Computed values

Formula, System, Theory, Remark, Molecular desorption activation energy from the local Arrhenius slope at 250 °C [eV], log10 of the rate coefficient for molecular desorption in s⁻¹ at 150 °C, log10 of the rate coefficient for molecular desorption in s⁻¹ at 250 °C, log10 of the rate coefficient for molecular desorption in s⁻¹ at 350 °C, log10 of the rate coefficient for molecular desorption in s⁻¹ at 450 °C
methylated a-SiO₂ (SiOCH model) with 2.8 Si-CH₃ and 1.4 OH per nm², "methoxytrimethylsilane adsorbed, 1.45 nm² cell", transition-state theory on HSE06-D3(BJ)//r2SCAN+rVV10, not checked against measurements; one patch of a glass that a learned potential made; the slab may have a lower form, 0.87, 7.8, 9.8, 11.2, 12.1